Computed values

| Formula | Space group | Theory | Computed largest energy gap near the Fermi level [eV] | Computed energy of the lowest unoccupied state relative to the highest occupied state [eV] |
|---|---|---|---|---|
| RbKI$_2$O$_6$ | Pm | r2SCAN+D3(BJ)-ATM | 2.878 | 2.878 |